When Er on Si's site in 4H-SiC (space group P63mc) (4H polytype, quasi-cubic (k) Si site, charge -1, no free-carrier scattering, 1e20 defects/cm³) is calculated with PBEsol (partly with r²SCAN force constants) + T-matrix and Boltzmann transport (remark: the same calculation in r2SCAN missed its lab check on dopants that give free carriers; the defect's scattering is probably a little low; from a small supercell, whose images affect the defect strongly), the ⟨τ_ph-def⁻¹⟩ at 2 THz (IFC perturbation only) is 0.53 ns⁻¹, the ⟨τ_ph-def⁻¹⟩ at 3 THz (IFC perturbation only) is 3.5 ns⁻¹, the ⟨τ_ph-def⁻¹⟩ at 4 THz (IFC perturbation only) is 20 ns⁻¹, the ⟨τ_ph-def⁻¹⟩ at 6 THz (IFC perturbation only) is 300 ns⁻¹, the ⟨τ_ph-def⁻¹⟩ at 8 THz (IFC perturbation only) is 110 ns⁻¹ and the ⟨τ_ph-def⁻¹⟩ at 12 THz (IFC perturbation only) is 44 ns⁻¹.